Simulation summary

crystal & system & functional & remark & A_iso(¹⁷⁷Hf) [MHz] & axial part (A∥ − A_iso)/2 of the ¹⁷⁷Hf hyperfine tensor [MHz] \\
\hline
m-hafnia & Ti_Hf–Lu_Hf center, charge +2, spin 3/2, about C1 symmetry, nucleus: Hf with 7 O at 2.03 to 2.29 Å, 2.29 Å from the atom with the most spin & DD-PBE0 on HSE06 geometries & hardly checked against measurements for such a metal; the isotropic part lacks core polarization & -10.1 & -0.12 \\